amorphous InGaZnO4 (cooled at 270 K/ps), random O atom, defect-free
functional: r²SCAN with half a core hole
remark: such values missed their lab check; a learned potential made the glass
mean O K-edge absorption onset over the 7 sites bonded to 1 In, 1 Ga and 2 Zn (cross-section threshold 0.25 Mb, 1 eV broadening, calibrated to the measured ZnO peak): 532.22 eV
O K-edge absorption onset averaged over the 5 sites bonded to 1 In and 3 Zn (0.25 Mb threshold, 1 eV broadening, calibrated to the measured ZnO peak): 531.67 eV
normalized first moment of the O K-edge absorption spectrum over 528–548 eV (1 eV broadening, calibrated to the measured ZnO peak, 64-site average): 538.76 eV
lowest of 64 site-resolved oxygen K-edge absorption centroids (taken from 528 to 548 eV, spectra broadened by 1 eV and calibrated to the experimental ZnO peak): 537.98 eV
center of gravity of the O K-edge absorption spectrum between 528 and 548 eV (broadened by 1 eV, calibrated against the measured peak of ZnO, highest of 64 sites): 539.34 eV

amorphous In-Ga-Zn oxide (In:Ga:Zn = 2:1:3), O atom (neighbours Ga at 1.85 Å (which has 4 O), In at 2.22 Å (5 O), In at 2.34 Å (6 O)), defect-free, quenched sample 1, 1 eV broadening, energy scale calibrated to ZnO's measured peak
functional: r²SCAN with a full core hole
remark: such values missed their lab check; a learned potential made the glass
onset energy of the oxygen K-edge NEXAFS spectrum at the 0.25 Mb level: 531.28 eV
center of gravity of the O K-edge absorption from 528 to 548 eV: 538.17 eV
location of the 1st of 4 maxima in the O K-edge absorption cross-section: 532.7 eV
energy of the 2nd of 4 peaks in the O K-edge XANES: 537.2 eV
energy position of peak 3 of 4 in the O K-edge absorption spectrum: 538.7 eV
4th peak energy in O K-XANES (of 4 peaks): 544.5 eV

non-crystalline In-Zn oxide of metal composition In:Zn = 1:5, O atom (neighbours Zn at 1.89 Å (which has 4 O), Zn at 1.92 Å (4 O), Zn at 1.96 Å (4 O), Zn at 2.04 Å (5 O); 3.36 Å from the defect) at an O vacancy (charge +2; the missing O was bonded to 4 Zn; nearest metals Zn at 1.7 Å, Zn at 2.1 Å, Zn at 2.9 Å, Zn at 2.9 Å and Zn at 3.0 Å), 1 eV broadening, energy scale calibrated to ZnO's measured peak
functional: r²SCAN with a full core hole
remark: such values missed their lab check; a learned potential made the glass
onset energy of the oxygen K-edge NEXAFS spectrum at the 0.25 Mb level: 532.29 eV
center of gravity of the O K-edge absorption from 528 to 548 eV: 538.87 eV
location of the 1st of 2 maxima in the O K-edge absorption cross-section: 536.4 eV
energy of the 2nd of 2 peaks in the O K-edge XANES: 543.2 eV

amorphous In-Zn oxide (In:Zn = 1:2), O atom (neighbours Zn at 1.92 Å (which has 4 O), Zn at 1.94 Å (4 O), In at 2.15 Å (6 O)), defect-free, quenched sample 7, 1 eV broadening, energy scale calibrated to ZnO's measured peak
functional: r²SCAN with a full core hole
remark: such values missed their lab check; a learned potential made the glass
onset energy of the oxygen K-edge NEXAFS spectrum at the 0.25 Mb level: 531.28 eV
center of gravity of the O K-edge absorption from 528 to 548 eV: 538.44 eV
location of the 1st of 3 maxima in the O K-edge absorption cross-section: 532.9 eV
energy of the 2nd of 3 peaks in the O K-edge XANES: 536.9 eV
energy position of peak 3 of 3 in the O K-edge absorption spectrum: 544.4 eV

a-InGaZnO (In:Ga:Zn = 1:3:2), mean spectrum of 8 random O atoms, defect-free, quenched sample 5, 1 eV broadening, energy scale calibrated to ZnO's measured peak
functional: r²SCAN with a full core hole
remark: such values missed their lab check; a learned potential made the glass
onset energy of the oxygen K-edge NEXAFS spectrum at the 0.25 Mb level: 532.25 eV
center of gravity of the O K-edge absorption from 528 to 548 eV: 538.65 eV
location of the 1st of 2 maxima in the O K-edge absorption cross-section: 534.5 eV
energy of the 2nd of 2 peaks in the O K-edge XANES: 537.1 eV

non-crystalline Ga-Zn oxide of metal composition Ga:Zn = 1:5, O atom (neighbours Ga at 1.88 Å (which has 4 O), Zn at 1.99 Å (4 O), Zn at 2.00 Å (4 O), Zn at 2.08 Å (5 O)), defect-free, quenched sample 5, 1 eV broadening, energy scale calibrated to ZnO's measured peak
functional: r²SCAN with half a core hole
remark: such values missed their lab check; a learned potential made the glass
onset energy of the oxygen K-edge NEXAFS spectrum at the 0.25 Mb level: 532.69 eV
center of gravity of the O K-edge absorption from 528 to 548 eV: 539.10 eV
location of the 1st of 3 maxima in the O K-edge absorption cross-section: 535.5 eV
energy of the 2nd of 3 peaks in the O K-edge XANES: 537.7 eV
energy position of peak 3 of 3 in the O K-edge absorption spectrum: 543.6 eV

non-crystalline Ga-Zn oxide of metal composition Ga:Zn = 2:1, O atom (of a hydroxyl; neighbours Ga at 1.93 Å (which has 5 O), Zn at 2.08 Å (5 O), Zn at 2.16 Å (5 O); H at 0.973 Å; 0.97 Å from the defect) at interstitial H (charge +1; as a hydroxyl; nearest metals Zn at 2.4 Å, Ga at 2.4 Å, Ga at 2.5 Å, Zn at 2.6 Å and Ga at 2.7 Å), 1 eV broadening, energy scale calibrated to ZnO's measured peak
functional: r²SCAN with a full core hole
remark: such values missed their lab check; a learned potential made the glass
onset energy of the oxygen K-edge NEXAFS spectrum at the 0.25 Mb level: 534.39 eV
center of gravity of the O K-edge absorption from 528 to 548 eV: 539.31 eV
location of the 1st of 2 maxima in the O K-edge absorption cross-section: 536.4 eV
energy of the 2nd of 2 peaks in the O K-edge XANES: 540.1 eV

amorphous Ga-Zn oxide (Ga:Zn = 1:1), O atom (neighbours Ga at 1.83 Å (which has 4 O), Ga at 1.92 Å (5 O), Zn at 1.93 Å (5 O)), defect-free, quenched sample 1, 1 eV broadening, energy scale calibrated to ZnO's measured peak
functional: r²SCAN with a full core hole
remark: such values missed their lab check; a learned potential made the glass
onset energy of the oxygen K-edge NEXAFS spectrum at the 0.25 Mb level: 532.42 eV
center of gravity of the O K-edge absorption from 528 to 548 eV: 538.95 eV
location of the 1st of 3 maxima in the O K-edge absorption cross-section: 534.7 eV
energy of the 2nd of 3 peaks in the O K-edge XANES: 539.6 eV
energy position of peak 3 of 3 in the O K-edge absorption spectrum: 544.2 eV

a-InGaZnO (In:Ga:Zn = 3:1:1), O atom (neighbours Ga at 1.86 Å (which has 4 O), In at 2.14 Å (6 O), Zn at 2.15 Å (5 O), In at 2.17 Å (6 O)), defect-free, quenched sample 8, 1 eV broadening, energy scale calibrated to ZnO's measured peak
functional: r²SCAN with half a core hole
remark: such values missed their lab check; a learned potential made the glass
onset energy of the oxygen K-edge NEXAFS spectrum at the 0.25 Mb level: 532.57 eV
center of gravity of the O K-edge absorption from 528 to 548 eV: 538.74 eV
location of the 1st of 2 maxima in the O K-edge absorption cross-section: 536.1 eV
energy of the 2nd of 2 peaks in the O K-edge XANES: 539.2 eV

a-InGaZnO (In:Ga:Zn = 1:4:1), O atom (neighbours Ga at 1.91 Å (which has 5 O), Zn at 1.92 Å (4 O), In at 2.44 Å (6 O)), defect-free, quenched sample 3, 1 eV broadening, energy scale calibrated to ZnO's measured peak
functional: LAK with a full core hole on r²SCAN geometries
remark: such values missed their lab check; a learned potential made the glass
onset energy of the oxygen K-edge NEXAFS spectrum at the 0.25 Mb level: 531.39 eV
center of gravity of the O K-edge absorption from 528 to 548 eV: 538.52 eV
location of the 1st of 4 maxima in the O K-edge absorption cross-section: 533.2 eV
energy of the 2nd of 4 peaks in the O K-edge XANES: 537.6 eV
energy position of peak 3 of 4 in the O K-edge absorption spectrum: 540.4 eV
4th peak energy in O K-XANES (of 4 peaks): 545.9 eV

a-InGaZnO (In:Ga:Zn = 3:1:2), O atom (of a hydroxyl; neighbours In at 2.14 Å (which has 6 O), In at 2.31 Å (6 O), In at 2.46 Å (6 O); H at 0.977 Å; 0.98 Å from the defect) at interstitial H (charge +1; as a hydroxyl; nearest metals In at 2.6 Å, In at 2.7 Å, In at 2.8 Å, Ga at 2.8 Å and In at 2.9 Å), 1 eV broadening, energy scale calibrated to ZnO's measured peak
functional: LAK with a full core hole on r²SCAN geometries
remark: such values missed their lab check; a learned potential made the glass
onset energy of the oxygen K-edge NEXAFS spectrum at the 0.25 Mb level: 533.36 eV
center of gravity of the O K-edge absorption from 528 to 548 eV: 539.02 eV
location of the 1st of 2 maxima in the O K-edge absorption cross-section: 536.0 eV
energy of the 2nd of 2 peaks in the O K-edge XANES: 539.5 eV

a-InGaZnO (In:Ga:Zn = 2:1:2), O atom (neighbours Ga at 1.88 Å (which has 4 O), In at 2.06 Å (4 O), In at 2.23 Å (6 O); 1.68 Å from the defect) at an O vacancy (charge +2; the missing O was bonded to 1 In, 1 Ga and 1 Zn; nearest metals Ga at 1.9 Å, Zn at 2.0 Å, In at 2.6 Å, Ga at 3.3 Å and Ga at 3.3 Å), 1 eV broadening, energy scale calibrated to ZnO's measured peak
functional: r²SCAN with half a core hole
remark: such values missed their lab check; a learned potential made the glass; includes a lasting rearrangement of the glass
onset energy of the oxygen K-edge NEXAFS spectrum at the 0.25 Mb level: 531.39 eV
center of gravity of the O K-edge absorption from 528 to 548 eV: 538.56 eV
location of the 1st of 2 maxima in the O K-edge absorption cross-section: 533.4 eV
energy of the 2nd of 2 peaks in the O K-edge XANES: 539.4 eV

non-crystalline Ga-Zn oxide of metal composition Ga:Zn = 5:1, O atom (neighbours Ga at 1.82 Å (which has 4 O), Zn at 1.95 Å (4 O), Ga at 2.01 Å (4 O); 2.88 Å from the defect) at an O vacancy (charge 0; the missing O was bonded to 3 Ga; nearest metals Ga at 1.5 Å, Ga at 1.5 Å, Ga at 2.0 Å, Ga at 3.2 Å and Zn at 3.3 Å), 1 eV broadening, energy scale calibrated to ZnO's measured peak
functional: LAK with a full core hole on r²SCAN geometries
remark: such values missed their lab check; a learned potential made the glass
onset energy of the oxygen K-edge NEXAFS spectrum at the 0.25 Mb level: 531.69 eV
center of gravity of the O K-edge absorption from 528 to 548 eV: 538.19 eV
location of the 1st of 2 maxima in the O K-edge absorption cross-section: 535.1 eV
energy of the 2nd of 2 peaks in the O K-edge XANES: 539.0 eV

amorphous In-Ga-Zn oxide (In:Ga:Zn = 2:3:1), O atom (neighbours Ga at 1.86 Å (which has 4 O), Ga at 1.91 Å (4 O), In at 2.13 Å (5 O)), defect-free, quenched sample 7, rearranged to a lower form, 1 eV broadening, energy scale calibrated to ZnO's measured peak
functional: r²SCAN with half a core hole
remark: such values missed their lab check; a learned potential made the glass
onset energy of the oxygen K-edge NEXAFS spectrum at the 0.25 Mb level: 532.59 eV
center of gravity of the O K-edge absorption from 528 to 548 eV: 538.85 eV
location of the 1st of 2 maxima in the O K-edge absorption cross-section: 537.1 eV
energy of the 2nd of 2 peaks in the O K-edge XANES: 546.7 eV

a-InGaZnO (In:Ga:Zn = 2:1:1), O atom (neighbours In at 2.01 Å (which has 5 O), In at 2.12 Å (4 O), In at 2.15 Å (6 O); 3.02 Å from the defect) at an O vacancy (charge 0; the missing O was bonded to 3 In and 1 Ga; nearest metals In at 1.8 Å, Ga at 1.9 Å, In at 2.6 Å, In at 3.4 Å and In at 3.6 Å), 1 eV broadening, energy scale calibrated to ZnO's measured peak
functional: r²SCAN with half a core hole
remark: such values missed their lab check; a learned potential made the glass
onset energy of the oxygen K-edge NEXAFS spectrum at the 0.25 Mb level: 530.92 eV
center of gravity of the O K-edge absorption from 528 to 548 eV: 538.02 eV
location of the 1st of 2 maxima in the O K-edge absorption cross-section: 533.0 eV
energy of the 2nd of 2 peaks in the O K-edge XANES: 538.5 eV

amorphous In-Ga oxide (In:Ga = 1:2), O atom (neighbours Ga at 1.80 Å (which has 4 O), In at 2.02 Å (6 O), In at 2.22 Å (7 O)), defect-free, quenched sample 7, 1 eV broadening, energy scale calibrated to ZnO's measured peak
functional: r²SCAN with half a core hole
remark: such values missed their lab check; a learned potential made the glass
onset energy of the oxygen K-edge NEXAFS spectrum at the 0.25 Mb level: 531.79 eV
center of gravity of the O K-edge absorption from 528 to 548 eV: 539.03 eV
location of the 1st of 4 maxima in the O K-edge absorption cross-section: 533.3 eV
energy of the 2nd of 4 peaks in the O K-edge XANES: 535.3 eV
energy position of peak 3 of 4 in the O K-edge absorption spectrum: 541.0 eV
4th peak energy in O K-XANES (of 4 peaks): 546.9 eV

a-InGaZnO (In:Ga:Zn = 4:2:3), O atom (neighbours Zn at 2.01 Å (which has 5 O), In at 2.11 Å (5 O), In at 2.12 Å (5 O), Ga at 2.15 Å (5 O); 2.77 Å from the defect) at an O vacancy (charge +2; the missing O was bonded to 2 In and 1 Ga; nearest metals In at 2.3 Å, In at 2.3 Å, Ga at 2.4 Å, Zn at 2.6 Å and Zn at 3.4 Å), 1 eV broadening, energy scale calibrated to ZnO's measured peak
functional: LAK with a full core hole on r²SCAN geometries
remark: such values missed their lab check; a learned potential made the glass
onset energy of the oxygen K-edge NEXAFS spectrum at the 0.25 Mb level: 531.59 eV
center of gravity of the O K-edge absorption from 528 to 548 eV: 538.58 eV
location of the 1st of 4 maxima in the O K-edge absorption cross-section: 533.3 eV
energy of the 2nd of 4 peaks in the O K-edge XANES: 536.3 eV
energy position of peak 3 of 4 in the O K-edge absorption spectrum: 539.0 eV
4th peak energy in O K-XANES (of 4 peaks): 543.4 eV

amorphous In-Ga-Zn oxide (In:Ga:Zn = 2:2:1), O atom (of a hydroxyl; neighbours Zn at 2.09 Å (which has 4 O), In at 2.16 Å (6 O), Zn at 2.18 Å (6 O); H at 0.977 Å; 0.98 Å from the defect) at interstitial H (charge +1; as a hydroxyl; nearest metals Zn at 2.4 Å, Zn at 2.6 Å, In at 2.7 Å, In at 2.7 Å and In at 2.8 Å), 1 eV broadening, energy scale calibrated to ZnO's measured peak
functional: LAK with a full core hole on r²SCAN geometries
remark: such values missed their lab check; a learned potential made the glass
onset energy of the oxygen K-edge NEXAFS spectrum at the 0.25 Mb level: 533.33 eV
center of gravity of the O K-edge absorption from 528 to 548 eV: 539.35 eV
location of the 1st of 3 maxima in the O K-edge absorption cross-section: 536.7 eV
energy of the 2nd of 3 peaks in the O K-edge XANES: 539.3 eV
energy position of peak 3 of 3 in the O K-edge absorption spectrum: 545.4 eV

amorphous In-Ga-Zn oxide (In:Ga:Zn = 1:3:6), O atom (neighbours Ga at 1.94 Å (which has 4 O), Zn at 1.96 Å (4 O), Zn at 1.97 Å (4 O), Zn at 2.01 Å (3 O); 2.57 Å from the defect) at an O vacancy (charge +2; the missing O was bonded to 4 Zn; nearest metals Zn at 2.4 Å, Zn at 2.8 Å, Zn at 3.0 Å, Zn at 3.1 Å and Ga at 3.6 Å), 1 eV broadening, energy scale calibrated to ZnO's measured peak
functional: r²SCAN with a full core hole
remark: such values missed their lab check; a learned potential made the glass; includes a lasting rearrangement of the glass
onset energy of the oxygen K-edge NEXAFS spectrum at the 0.25 Mb level: 532.54 eV
center of gravity of the O K-edge absorption from 528 to 548 eV: 538.69 eV
location of the 1st of 4 maxima in the O K-edge absorption cross-section: 533.9 eV
energy of the 2nd of 4 peaks in the O K-edge XANES: 535.6 eV
energy position of peak 3 of 4 in the O K-edge absorption spectrum: 537.3 eV
4th peak energy in O K-XANES (of 4 peaks): 544.0 eV

amorphous In-Ga-Zn oxide (In:Ga:Zn = 1:1:4), O atom (neighbours Ga at 1.85 Å (which has 4 O), Zn at 1.89 Å (4 O), Zn at 1.92 Å (4 O)), defect-free, quenched sample 5, 1 eV broadening, energy scale calibrated to ZnO's measured peak
functional: r²SCAN with a full core hole
remark: such values missed their lab check; a learned potential made the glass
onset energy of the oxygen K-edge NEXAFS spectrum at the 0.25 Mb level: 532.29 eV
center of gravity of the O K-edge absorption from 528 to 548 eV: 538.71 eV
location of the 1st of 3 maxima in the O K-edge absorption cross-section: 535.7 eV
energy of the 2nd of 3 peaks in the O K-edge XANES: 543.6 eV
energy position of peak 3 of 3 in the O K-edge absorption spectrum: 546.5 eV

non-crystalline In-Zn oxide of metal composition In:Zn = 1:3, O atom (neighbours Zn at 1.88 Å (which has 3 O), Zn at 1.95 Å (4 O), In at 2.10 Å (5 O)), defect-free, quenched sample 6, 1 eV broadening, energy scale calibrated to ZnO's measured peak
functional: r²SCAN with half a core hole
remark: such values missed their lab check; a learned potential made the glass
onset energy of the oxygen K-edge NEXAFS spectrum at the 0.25 Mb level: 531.15 eV
center of gravity of the O K-edge absorption from 528 to 548 eV: 538.55 eV
location of the 1st of 3 maxima in the O K-edge absorption cross-section: 534.5 eV
energy of the 2nd of 3 peaks in the O K-edge XANES: 537.1 eV
energy position of peak 3 of 3 in the O K-edge absorption spectrum: 541.6 eV

amorphous In-Ga oxide (In:Ga = 2:1), O atom (neighbours In at 2.12 Å (which has 5 O), In at 2.13 Å (5 O), Ga at 2.20 Å (5 O), In at 2.38 Å (6 O); 2.22 Å from the defect) at an O vacancy (charge +2; the missing O was bonded to 4 In; nearest metals In at 2.2 Å, In at 2.3 Å, In at 2.3 Å, In at 2.5 Å and In at 3.6 Å), 1 eV broadening, energy scale calibrated to ZnO's measured peak
functional: LAK with a full core hole on r²SCAN geometries
remark: such values missed their lab check; a learned potential made the glass
onset energy of the oxygen K-edge NEXAFS spectrum at the 0.25 Mb level: 531.28 eV
center of gravity of the O K-edge absorption from 528 to 548 eV: 538.04 eV
location of the 1st of 4 maxima in the O K-edge absorption cross-section: 532.8 eV
energy of the 2nd of 4 peaks in the O K-edge XANES: 534.4 eV
energy position of peak 3 of 4 in the O K-edge absorption spectrum: 538.3 eV
4th peak energy in O K-XANES (of 4 peaks): 544.2 eV

a-InGaZnO (In:Ga:Zn = 3:2:1), O atom (neighbours In at 2.02 Å (which has 5 O), In at 2.06 Å (5 O), In at 2.10 Å (6 O)), defect-free, quenched sample 7, 1 eV broadening, energy scale calibrated to ZnO's measured peak
functional: r²SCAN with a full core hole
remark: such values missed their lab check; a learned potential made the glass
onset energy of the oxygen K-edge NEXAFS spectrum at the 0.25 Mb level: 531.46 eV
center of gravity of the O K-edge absorption from 528 to 548 eV: 538.39 eV
location of the 1st of 3 maxima in the O K-edge absorption cross-section: 533.1 eV
energy of the 2nd of 3 peaks in the O K-edge XANES: 536.0 eV
energy position of peak 3 of 3 in the O K-edge absorption spectrum: 544.2 eV

amorphous In-Ga-Zn oxide (In:Ga:Zn = 5:1:6), O atom (neighbours Zn at 1.93 Å (which has 4 O), Zn at 1.94 Å (4 O), Ga at 2.02 Å (5 O), In at 2.25 Å (6 O)), defect-free, quenched sample 6, 1 eV broadening, energy scale calibrated to ZnO's measured peak
functional: r²SCAN with half a core hole
remark: such values missed their lab check; a learned potential made the glass
onset energy of the oxygen K-edge NEXAFS spectrum at the 0.25 Mb level: 532.13 eV
center of gravity of the O K-edge absorption from 528 to 548 eV: 538.92 eV
location of the 1st of 2 maxima in the O K-edge absorption cross-section: 537.3 eV
energy of the 2nd of 2 peaks in the O K-edge XANES: 539.5 eV

non-crystalline In-Zn oxide of metal composition In:Zn = 5:1, O atom (neighbours Zn at 2.02 Å (which has 5 O), In at 2.14 Å (6 O), In at 2.24 Å (5 O), In at 2.29 Å (5 O)), defect-free, quenched sample 4, 1 eV broadening, energy scale calibrated to ZnO's measured peak
functional: r²SCAN with a full core hole
remark: such values missed their lab check; a learned potential made the glass
onset energy of the oxygen K-edge NEXAFS spectrum at the 0.25 Mb level: 531.62 eV
center of gravity of the O K-edge absorption from 528 to 548 eV: 538.12 eV
location of the 1st of 3 maxima in the O K-edge absorption cross-section: 533.3 eV
energy of the 2nd of 3 peaks in the O K-edge XANES: 537.5 eV
energy position of peak 3 of 3 in the O K-edge absorption spectrum: 541.9 eV

non-crystalline Ga2O3, O atom (neighbours Ga at 1.84 Å (which has 4 O), Ga at 1.94 Å (6 O), Ga at 2.02 Å (6 O), Ga at 2.22 Å (5 O)), defect-free, quenched sample 8, 1 eV broadening, energy scale calibrated to ZnO's measured peak
functional: r²SCAN with half a core hole
remark: such values missed their lab check; a learned potential made the glass
onset energy of the oxygen K-edge NEXAFS spectrum at the 0.25 Mb level: 533.26 eV
center of gravity of the O K-edge absorption from 528 to 548 eV: 539.74 eV
location of the 1st of 3 maxima in the O K-edge absorption cross-section: 535.7 eV
energy of the 2nd of 3 peaks in the O K-edge XANES: 539.9 eV
energy position of peak 3 of 3 in the O K-edge absorption spectrum: 543.2 eV

amorphous In-Ga-Zn oxide (In:Ga:Zn = 1:1:2), O atom (neighbours Zn at 1.89 Å (which has 4 O), In at 2.12 Å (6 O), In at 2.13 Å (6 O)), defect-free, quenched sample 8, 1 eV broadening, energy scale calibrated to ZnO's measured peak
functional: r²SCAN with half a core hole
remark: such values missed their lab check; a learned potential made the glass
onset energy of the oxygen K-edge NEXAFS spectrum at the 0.25 Mb level: 530.83 eV
center of gravity of the O K-edge absorption from 528 to 548 eV: 538.67 eV
location of the 1st of 4 maxima in the O K-edge absorption cross-section: 532.6 eV
energy of the 2nd of 4 peaks in the O K-edge XANES: 537.7 eV
energy position of peak 3 of 4 in the O K-edge absorption spectrum: 539.8 eV
4th peak energy in O K-XANES (of 4 peaks): 544.0 eV

a-InGaZnO (In:Ga:Zn = 4:1:1), O atom (neighbours Ga at 1.88 Å (which has 4 O), In at 2.20 Å (5 O), In at 2.22 Å (6 O), In at 2.32 Å (6 O)), defect-free, quenched sample 7, 1 eV broadening, energy scale calibrated to ZnO's measured peak
functional: r²SCAN with a full core hole
remark: such values missed their lab check; a learned potential made the glass
onset energy of the oxygen K-edge NEXAFS spectrum at the 0.25 Mb level: 532.41 eV
center of gravity of the O K-edge absorption from 528 to 548 eV: 538.21 eV
location of the 1st of 3 maxima in the O K-edge absorption cross-section: 534.0 eV
energy of the 2nd of 3 peaks in the O K-edge XANES: 536.1 eV
energy position of peak 3 of 3 in the O K-edge absorption spectrum: 540.5 eV

non-crystalline In-Ga oxide of metal composition In:Ga = 3:1, O atom (neighbours In at 2.08 Å (which has 5 O), In at 2.11 Å (6 O), In at 2.12 Å (6 O)), defect-free, quenched sample 5, 1 eV broadening, energy scale calibrated to ZnO's measured peak
functional: r²SCAN with half a core hole
remark: such values missed their lab check; a learned potential made the glass
onset energy of the oxygen K-edge NEXAFS spectrum at the 0.25 Mb level: 531.40 eV
center of gravity of the O K-edge absorption from 528 to 548 eV: 538.48 eV
location of the 1st of 3 maxima in the O K-edge absorption cross-section: 533.2 eV
energy of the 2nd of 3 peaks in the O K-edge XANES: 535.5 eV
energy position of peak 3 of 3 in the O K-edge absorption spectrum: 538.7 eV

a-InGaZnO (In:Ga:Zn = 1:2:1), O atom (of those within 4 Å) whose 1s level changes most at an O vacancy (charge 0)
functional: r²SCAN with a full core hole
remark: such values missed their lab check; a learned potential made the glass; some sites include a lasting rearrangement of the glass
photon energy at which the O K-edge absorption cross-section rises to 0.25 Mb (mean of 32 sites, 1 eV broadening, calibrated on the experimental ZnO peak): 531.97 eV
photon energy at which the O K-edge absorption cross-section rises to 0.25 Mb (lowest of 32 sites, 1 eV broadening, calibrated on the experimental ZnO peak): 530.54 eV
32-site maximum of the O K-shell photoabsorption threshold Eth (0.25 Mb crossing, 1 eV smearing, calibrated to the experimental ZnO peak position): 533.04 eV
1σ scatter of the O K-edge XAS onset over 32 sites: 0.54 eV
O K-edge absorption onset averaged over the 7 sites bonded to 2 Ga and 1 Zn (0.25 Mb threshold, 1 eV broadening, calibrated to the measured ZnO peak): 532.36 eV
O K-edge absorption onset averaged over the 3 sites bonded to 2 In and 1 Ga (0.25 Mb threshold, 1 eV broadening, calibrated to the measured ZnO peak): 531.29 eV

non-crystalline In-Ga oxide of metal composition In:Ga = 1:1, O atom (neighbours In at 2.07 Å (which has 6 O), In at 2.08 Å (6 O), In at 2.11 Å (6 O)), defect-free, quenched sample 7, 1 eV broadening, energy scale calibrated to ZnO's measured peak
functional: r²SCAN with half a core hole
remark: such values missed their lab check; a learned potential made the glass
onset energy of the oxygen K-edge NEXAFS spectrum at the 0.25 Mb level: 531.20 eV
center of gravity of the O K-edge absorption from 528 to 548 eV: 538.54 eV
location of the 1st of 3 maxima in the O K-edge absorption cross-section: 533.0 eV
energy of the 2nd of 3 peaks in the O K-edge XANES: 538.3 eV
energy position of peak 3 of 3 in the O K-edge absorption spectrum: 542.8 eV

non-crystalline In-Zn oxide of metal composition In:Zn = 1:1, O atom (of a hydroxyl; neighbours Zn at 2.03 Å (which has 5 O), In at 2.27 Å (6 O), In at 2.36 Å (5 O); H at 0.984 Å; 0.98 Å from the defect) at interstitial H (charge +1; as a hydroxyl; nearest metals Zn at 2.5 Å, Zn at 2.6 Å, Zn at 2.6 Å, In at 2.6 Å and In at 2.8 Å), 1 eV broadening, energy scale calibrated to ZnO's measured peak
functional: r²SCAN with half a core hole
remark: such values missed their lab check; a learned potential made the glass
onset energy of the oxygen K-edge NEXAFS spectrum at the 0.25 Mb level: 533.20 eV
center of gravity of the O K-edge absorption from 528 to 548 eV: 540.02 eV
location of the 1st of 2 maxima in the O K-edge absorption cross-section: 536.0 eV
energy of the 2nd of 2 peaks in the O K-edge XANES: 540.6 eV